{"compound": "Si2SeS3", "space_group": "P42/nmc", "method": "an optimally tuned hybrid with spin-orbit coupling", "theoretical band-gap energy [eV]": 3.27}
{"compound": "Al2PtOs3ZrHfSr", "space_group": "Pmmn", "method": "DFT-PBEsol", "theoretical band-gap energy [eV]": 0.00}